Calculated properties

Y3SeS2 in P-3m1, neutral Se vacancy, 24-atom cell, from the pure elements by LAK (remark: doubtful: it includes the strain energy of another functional's geometry) → formation energy 3.55 eV
intermetallic ZrIrGa$_{5}$ in P4/mmm, #123, neutral vacancy on the iridium sublattice, pure-element reservoirs, 28-atom supercell by PET-OMat-S (machine-learned potential) → formation energy 1.85 eV
Ag3Zn3Al in P63/m, neutral Zn-on-Al antisite, 28-atom cell, from the pure elements by PET-OMAD-S (machine-learned potential) → formation energy 0.10 eV
intermetallic AuCu$_{3}$Zn$_{4}$ in P4/mmm, #123, neutral vacancy on the gold sublattice, pure-element reservoirs, 32-atom supercell by r2SCAN+SOC (remark: doubtful: it includes the strain energy of another functional's geometry) → formation energy 1.14 eV
intermetallic V$_{6}$PtNi in Pm$\bar{3}$, #200, neutral nickel-on-vanadium antisite defect, pure-element reservoirs, 32-atom supercell by PET-OMat-S (machine-learned potential) → formation energy 0.31 eV
TiTa3Nb2C3 in P3m1, neutral C vacancy (site 3 of 3), 36-atom cell, from the pure elements by r2SCAN → formation energy 2.86 eV
TaNbC (tantalum niobium carbide) in P3m1, #156, neutral vacancy on the carbon sublattice, pure-element reservoirs, 27-atom supercell by PET-OMat-S (machine-learned potential) → formation energy 2.72 eV
Ba$_{2}$RuH$_{6}$ (barium ruthenium hydride) in Fm$\bar{3}$m, #225, neutral vacancy on the ruthenium sublattice, pure-element reservoirs, 36-atom supercell by PBEsol → formation energy 5.97 eV